Calculated properties

B2GP-PLYP-D3(BJ)//ωB97X-D3(BJ) predicts that gaseous SnMe3(OH) (name: hydroxotrimethyltin) (remark: not checked against measurements) has a vertical ionization energy of 9.53 eV and an adiabatic ionization energy of 8.78 eV. PBE0-D3(BJ)//ωB97X-D3(BJ) gives gaseous HfOI2 (name: diiodooxohafnium) (remark: not checked against measurements) a vertical ionization energy of 9.60 eV, an adiabatic ionization energy of 9.22 eV and an adiabatic electron affinity of 2.31 eV. PBE0-D3(BJ)//ωB97X-D3(BJ) gives gaseous Ti(NEtMe)4 (name: tetrakis(ethylmethylamido)titanium) (remark: not checked against measurements) a vertical ionization energy of 6.94 eV, an adiabatic ionization energy of 6.51 eV, an adiabatic electron affinity of 0.40 eV and an anion vertical detachment energy of 0.91 eV. r2SCAN-D4//ωB97X-D3(BJ) predicts that gaseous MoO(NH2) (name: amidooxomolybdenum) (remark: not checked against measurements) has a vertical ionization energy of 7.82 eV, an adiabatic ionization energy of 7.72 eV, a vertical electron affinity of 0.59 eV, an adiabatic electron affinity of 0.65 eV and an anion vertical detachment energy of 0.63 eV. B2GP-PLYP-D3(BJ)//ωB97X-D3(BJ) predicts that gaseous B(SH)3 (name: tris(sulfanyl)borane) (remark: not checked against measurements) has a vertical ionization energy of 9.74 eV and an adiabatic ionization energy of 9.56 eV. CCSD(T)//ωB97X-D3(BJ) predicts that gaseous AsS (name: arsenic monosulfide) (remark: not checked against measurements) has a vertical ionization energy of 7.80 eV, an adiabatic ionization energy of 7.81 eV, a vertical electron affinity of 1.39 eV, an adiabatic electron affinity of 1.60 eV and an anion vertical detachment energy of 1.63 eV. r2SCAN-D4//ωB97X-D3(BJ) predicts that gaseous BMe(NH2) (name: amido(methyl)boron) (remark: not checked against measurements) has a vertical ionization energy of 7.58 eV and an adiabatic ionization energy of 6.20 eV. ωB97M-V//ωB97X-D3(BJ) predicts that gaseous SnMe(OMe)2 (name: dimethoxo(methyl)tin) (remark: not checked against measurements) has a vertical ionization energy of 7.98 eV, an adiabatic ionization energy of 7.01 eV, a vertical electron affinity of 1.75 eV, an adiabatic electron affinity of 2.45 eV and an anion vertical detachment energy of 2.92 eV. B2GP-PLYP-D3(BJ)//ωB97X-D3(BJ) predicts that gaseous ZrCp(NH2)2 (name: diamido(cyclopentadienyl)zirconium) (remark: not checked against measurements) has a vertical ionization energy of 5.60 eV and an adiabatic ionization energy of 5.56 eV. PBE0-D3(BJ)//ωB97X-D3(BJ) predicts that gaseous ReO3Cl (name: chlorotrioxorhenium) (remark: not checked against measurements) has a vertical ionization energy of 12.12 eV, an adiabatic ionization energy of 11.83 eV, a vertical electron affinity of 1.53 eV, an adiabatic electron affinity of 1.92 eV and an anion vertical detachment energy of 2.61 eV. B2GP-PLYP-D3(BJ)//ωB97X-D3(BJ) gives gaseous CClI2 (name: chlorodiiodomethyl radical) (remark: not checked against measurements) a vertical ionization energy of 7.63 eV, a vertical electron affinity of 1.07 eV, an adiabatic electron affinity of 2.25 eV and an anion vertical detachment energy of 3.05 eV. CCSD(T)//ωB97X-D3(BJ) predicts that gaseous RhCl(PF3) (name: chloro(trifluorophosphine)rhodium) (remark: not checked against measurements; a ground state's spin is unsure) has a vertical ionization energy of 9.80 eV, an adiabatic ionization energy of 8.70 eV, a vertical electron affinity of 2.83 eV and an adiabatic electron affinity of 3.17 eV. PBE0-D3(BJ)//ωB97X-D3(BJ) gives gaseous Sb(SH)2 (name: bis(sulfanyl)antimony) (remark: not checked against measurements) a vertical ionization energy of 7.42 eV, an adiabatic ionization energy of 7.30 eV, a vertical electron affinity of 1.16 eV, an adiabatic electron affinity of 1.78 eV and an anion vertical detachment energy of 1.94 eV. B2GP-PLYP-D3(BJ)//ωB97X-D3(BJ) predicts that gaseous Ga(GeH3)Cl2 (name: dichloro(germyl)gallium) (remark: not checked against measurements) has a vertical ionization energy of 10.39 eV, an adiabatic ionization energy of 9.58 eV, a vertical electron affinity of 0.30 eV, an adiabatic electron affinity of 1.48 eV and an anion vertical detachment energy of 2.55 eV. PBE0-D3(BJ)//ωB97X-D3(BJ) predicts that gaseous SiH2Me (name: dihydrido(methyl)silicon) (remark: not checked against measurements) has a vertical ionization energy of 8.27 eV, an adiabatic ionization energy of 7.43 eV, a vertical electron affinity of 0.48 eV and an anion vertical detachment energy of 1.50 eV. r2SCAN-D4//ωB97X-D3(BJ) predicts that gaseous SiH2(NMe3) (name: dihydrido(trimethylamine)silicon) (remark: not checked against measurements) has a vertical ionization energy of 7.01 eV and an adiabatic ionization energy of 6.40 eV. ωB97M-V//ωB97X-D3(BJ) predicts that gaseous IrO(OH)2 (name: dihydroxooxoiridium) (remark: not checked against measurements) has a vertical ionization energy of 9.65 eV, an adiabatic ionization energy of 9.33 eV and a vertical electron affinity of 1.44 eV. B2GP-PLYP-D3(BJ)//ωB97X-D3(BJ) gives gaseous InHI (name: hydridoiodoindium) (remark: not checked against measurements) a vertical ionization energy of 7.89 eV, an adiabatic ionization energy of 7.02 eV and an adiabatic electron affinity of 2.29 eV. r2SCAN-D4//ωB97X-D3(BJ) predicts that gaseous GeH3(NiPr2) (name: (diisopropylamino)germane) (remark: not checked against measurements) has a vertical ionization energy of 7.48 eV and an adiabatic ionization energy of 7.09 eV. B2GP-PLYP-D3(BJ)//ωB97X-D3(BJ) gives gaseous MoH2F (name: fluorodihydridomolybdenum) (remark: not checked against measurements) a vertical ionization energy of 9.10 eV, an adiabatic ionization energy (the cation is rearranged) of 8.08 eV, a vertical electron affinity of 0.62 eV, an adiabatic electron affinity of 1.39 eV and an anion vertical detachment energy of 2.06 eV. PBE0-D3(BJ)//ωB97X-D3(BJ) gives gaseous Cu(PH3) (name: (phosphine)copper) (remark: not checked against measurements) a vertical ionization energy of 5.95 eV, an adiabatic ionization energy of 5.88 eV, a vertical electron affinity of 0.36 eV, an adiabatic electron affinity (the anion is in loosely held pieces) of 0.81 eV and an anion vertical detachment energy (the anion is in loosely held pieces) of 1.24 eV. ωB97M-V//ωB97X-D3(BJ) gives gaseous RhCl2 (name: rhodium dichloride) (remark: not checked against measurements) a vertical ionization energy of 10.41 eV, a vertical electron affinity of 3.23 eV, an adiabatic electron affinity of 3.38 eV and an anion vertical detachment energy of 3.51 eV. B2GP-PLYP-D3(BJ)//ωB97X-D3(BJ) predicts that gaseous Ni(OMe) (name: methoxonickel) (remark: not checked against measurements; spin-contaminated; an electronic state is unsure) has a vertical ionization energy of 7.81 eV, an adiabatic ionization energy of 7.61 eV and a vertical electron affinity of 1.12 eV. CCSD(T)//ωB97X-D3(BJ) gives gaseous BCl2Br (name: bromodichloroborane) a vertical ionization energy of 11.13 eV and an adiabatic ionization energy of 10.90 eV.